First-principles data

interstitial hydrogen in low-density amorphous InGaZnO4 (4.75 g/cm³), 3-site average, 2 In and 1 Ga neighboring the hydroxyl O, EF = EC, ½H2 reference by HSE06 (remark: a learned potential made the glass; not checked against measurements) -> E^f (q = +1) -0.47 eV
Ag [Fm-3m], P on Ag's site at the intrinsic stacking fault on (111) by RPBE on rescaled r²SCAN geometries (VASP) (remark: not checked against measurements) -> ΔE_seg (site adjacent to the fault plane, nearest position, negative = segregation favored) -0.022 eV
zinc-blende InP [F-43m], Si on In's site next to a vacancy of In, charge -2, Cs symmetry, local vibrational mode: the highest of 6 found about its light atoms, mainly a stretch of P-Si by PBEsol at r²SCAN's lattice (remark: further local modes may be missing) -> harmonic frequency calculated in the 64-atom host supercell with one k-point 434 cm⁻¹
aluminum and niobium co-doped HfO2, antipolar orthorhombic phase (Pbca), at 3.12% and 3.12% of cation sites, respectively, σ = 0, single SQS configuration, Hf30AlNbO64 by r²SCAN+rVV10 (remark: not checked against measurements) -> pseudocubic short-axis length 4.979 Å, intermediate pseudocubic lattice parameter 5.036 Å, largest of the three pseudocubic cell lengths 5.201 Å
the gas-phase dissociative electron attachment e⁻ + AlMe2(tBu) → AlMe(tBu) + CH3⁻ by B2GP-PLYP-D3(BJ)//ωB97X-D3(BJ) (remark: not checked against measurements) -> 0 K thermochemical threshold energy 3.48 eV
β-Ga2O3 [C2/m], Li on Ga's site next to a vacancy of O, in its lowest form at each charge by r2SCAN (remark: not checked against measurements) -> minimum principal component of the elastic dipole tensor for q = 0 (positive = expansive) -1.1 eV, intermediate principal elastic dipole component, charge 0 (sign convention: positive = expansive) 2.6 eV, highest principal component of the elastic dipole tensor, P_max (charge state 0, positive for expansion of the host) 4.3 eV
an O vacancy near the interface of amorphous Al2O3 on amorphous In3GaZn2O8, 0.4 Å into the amorphous Al2O3 from interface 2 by HSE06 (remark: one site in one model; shallow levels aren't counted; a nearby site is lower; a lower state of another sort isn't counted; includes a wider rearrangement of the stack; a lower structure may be missing) -> stable charge state q for any EF in the a-In3GaZn2O8 gap 2 e
the aqueous cleavage of the Si-N bond of Si(OH)2-NH in the ring Si(OH)2NH(SiH2NH)2 (a cluster model of silicon nitride) by acid hydrolysis with H3O⁺, 3 further explicit waters, etchant at 1 mol/L, associative path by PBE0-D3(BJ)/SMD//B3LYP-D4 (remark: this method missed its lab check; the change with temperature is unreliable; ωB97M-V's Si-N barriers are far below those from measured etch rates) -> per-bond log10 TST rate (rate in s⁻¹) for 1 M etchant at T = 80 °C 4.9, per-bond log10 TST rate (rate in s⁻¹) for 1 M etchant at T = 160 °C 4.1